Computed values

1. calcium magnesium nickel oxide Ca2MgNi2O6 [Amm2, No. 38]: r2SCAN volume 11.2 Å^3/atom
2. thallium zirconium selenide Tl2ZrSe3 [P21/m, No. 11], (010) slab, d_slab = 8.0 Å: HSE06 mean NN distance 2.697 Å, distance between the top and bottom atomic planes of the slab 6.930 Å, min. internuclear distance 2.490 Å
3. Ag-Al compound Ag3Al5 [Cm, No. 8], (010) slab, d_slab = 5.8 Å: LDA average DOS within approximately ±0.2 eV of the Fermi level 0.361 states/eV per atom
4. SrGeF (11-20) [R-3m, No. 166], d_slab = 4.1 Å: r2SCAN valence band maximum below the vacuum level 3.45 eV
5. Zr2Pt9Sn [P4/mmm]: r2SCAN+SOC average DOS within approximately ±0.4 eV of the Fermi level 0.236 states/eV per atom
6. nickel tin antimonide NiSnSb [R-3m, No. 166]: MACE-MPA-0 (machine-learned potential) volume 21.7 Å^3/atom
7. Ir-Co compound Ir3Co11 [P-6m2, No. 187]: r2SCAN incompressibility 244 GPa
8. nickel silicide Ni2Si [Fm-3m, No. 225], (111) slab, d_slab = 9.1 Å: LDA work function φ 4.62 eV [measured: Ni2Si (Pnma): work function = 4.94 eV]
9. Fe-Al compound Fe2Al [I41/amd, No. 141], (001) slab, d_slab = 5.6 Å: GAM computed band gap 0.00 eV
10. MgHgZn2Se3S [Cm, No. 8]: SevenNet-l3i5 (machine-learned potential) v_t (polycrystal) 1.839 km/s, Debye temperature (elastic) 209.6 K
11. La3Ni4Si2 [C2/m]: SevenNet-0 (machine-learned potential) (remark: without LO-TO splitting) highest optical phonon frequency at Γ 323 cm⁻¹
12. Sc8As3Se4 [C2/m, No. 12], arsenic-site tin (site 2 of 2), 1-in-6 replacement: HSEsol average DOS within approximately ±0.4 eV of the Fermi level 0.364 states/eV per atom
13. Ti-Ir-Zn compound TiIrZn2 [F-43m, No. 216], titanium-site tantalum, 1-in-8 replacement: PET-OMAD-S (machine-learned potential) substitution energy 0.62 eV
14. Nb-Ir compound Nb3Ir [Pm-3n, No. 223], iridium-site hafnium, 1-in-8 replacement: PET-OMAD-S (machine-learned potential) substitution energy 2.16 eV
15. Sr3Co2O4Cl2 (101) [I4/mmm, No. 139], d_slab = 7.6 Å: r2SCAN+rVV10 computed band gap 0.00 eV
16. Sc2PN [P4/mmm, No. 123]: PBEsol volume 14.8 Å^3/atom
17. RuAgO4 [C2/c], neutral O vacancy (site 2 of 2), 24-atom cell, from the pure elements: TM (remark: doubtful: it includes the strain energy of another functional's geometry) formation enthalpy 2.09 eV
18. SnSi2N4 [P21/m]: PBEsol one-third of the trace of the high-frequency dielectric tensor 4.908, direction-averaged n(0) 2.216
19. chalcopyrite AgAlSe2 [I-42d, No. 122]: r2SCAN unit-cell parameter a 5.999 Å, unit cell dimension c 10.93 Å [measured: a = 5.96 Å (chalcopyrite, 300 K)]
20. Ga7AsSb6 [Imm2], Te substituting for Sb (site 3 of 3), 1 in 12: HSE06 computed widest band gap in the vicinity of the Fermi level 0.478 eV, computed gap between the highest occupied and lowest unoccupied levels 0.000 eV
21. Y6C2PS3 [C2/m, No. 12]: TASK average DOS within approximately ±0.4 eV of the Fermi level 0.151 states/eV per atom
22. Pt-Ag compound Pt5Ag6 [Cm, No. 8], neutral missing platinum atom (next to 7 Ag and 5 Pt), 33-atom simulation cell: HSE06 average DOS within approximately ±0.4 eV of the Fermi level 0.383 states/eV per atom
23. RbCdCrCl6 [P312], Ti substituting for Cr, 1 in 6: GAM total spin moment per cell 16 μ_B, highest spin moment of any atom 3.120 μ_B
24. Ti4CSb2P [P-3m1, No. 164], neutral missing carbon atom, 32-atom simulation cell: SCAN+rVV10 average DOS within approximately ±0.4 eV of the Fermi level 0.627 states/eV per atom
25. TiAlNb2C4 [C2/m], (010) surface, 4.6 Å film: HSE06 computed band gap 0.00 eV
26. Cd3B2O6 [P-1, No. 2], neutral missing boron atom (site 1 of 2), 44-atom simulation cell: PBEsol total spin moment per cell 1 μ_B, highest spin moment of any atom 0.279 μ_B
27. Sc-Pt-Ag-Zn compound ScPtAgZn [F-43m, No. 216]: MACE-MPA-0 (machine-learned potential) volume 17.0 Å^3/atom
28. Mg2TeCl2 [R-3m], Sb substituting for Te, 1 in 7: HSE06+D3(BJ) (remark: doubtful: it includes the strain energy of another functional's geometry) substitution energy 2.02 eV
29. Ta-V-Mo compound Ta2VMo3 [P4/mmm, No. 123], (101) slab, d_slab = 11.9 Å: PET-MAD-S 1.6 (machine-learned potential) specific surface energy 3.17 J/m^2
30. tungsten boride W2B [I4/mcm, No. 140], tungsten-site iron, 25% Fe doping: HISS average DOS within approximately ±0.4 eV of the Fermi level 0.329 states/eV per atom, spin polarization near the Fermi level -4.82 %, total spin moment per cell 2.777 μ_B, highest spin moment of any atom 3.170 μ_B
31. Zr-Ir-Pt-Zn compound ZrIrPtZn [I-4m2, No. 119], (100) slab, d_slab = 8.2 Å: PBEsol average DOS within approximately ±0.2 eV of the Fermi level 0.636 states/eV per atom
32. SrMg11Pt [C2/m]: LDA average DOS within approximately ±0.4 eV of the Fermi level 0.501 states/eV per atom